First-principles data

At the HSE level, Ag3Te6BrCl2 (P1, #1) (remark: doubtful: the average over energy may be far from the value at the Fermi level itself, and can even change the other way) shows a density of states within about 0.4 eV of the Fermi level of 0.198 states/eV per atom. At the r²SCAN level, La5Pb2O12 (C2/m, #12) shows a density of states within about 0.4 eV of the Fermi level of 0.961 states/eV per atom. At the DFT-LDA level, MnPd2Al4 (R-3m) (no spin) shows a density of states within about 0.4 eV of the Fermi level of 0.760 states/eV per atom. According to SG4, La4AsTe7 (P-4m2) has a density of states within about 0.4 eV of the Fermi level of 0.209 states/eV per atom. According to HISS, TiMo2AlC2 (P63/mmc) has a density of states within about 0.4 eV of the Fermi level of 0.342 states/eV per atom. According to N12, RuPN (Pmn2_1, #31) (atomic ordering with Pm symmetry) has a density of states within about 0.4 eV of the Fermi level of 0.210 states/eV per atom. According to GGA-PBEsol, IrMoO5 (Pmma, #51) has a density of states within about 0.4 eV of the Fermi level of 0.355 states/eV per atom. According to r²SCAN, Ga2Sn4BiAs (Aem2, #39) (+3.6% equibiaxial strain in (001), other strain components zero) has a density of states within about 0.4 eV of the Fermi level of 0.147 states/eV per atom, an energy relative to the unstrained cell of 23.56 meV/atom and a mean in-plane stress, positive in tension of 3.053 GPa. At the r²SCAN level, Y5Te7 (C2/m, #12) shows a density of states within about 0.4 eV of the Fermi level of 0.278 states/eV per atom. According to M06-SX, La4In5Te13 (Pbam, #55) has a density of states within about 0.4 eV of the Fermi level of 0.127 states/eV per atom. At the AM05 level, Zr8CoNiGa2 (P422, #89) shows a density of states within about 0.4 eV of the Fermi level of 1.308 states/eV per atom. At the mBEEF level, FePd5Sb (P4/mmm) (-2.25% uniaxial strain along [110]) shows a density of states within about 0.4 eV of the Fermi level of 0.389 states/eV per atom and a largest spin moment on one atom of 3.574 μB.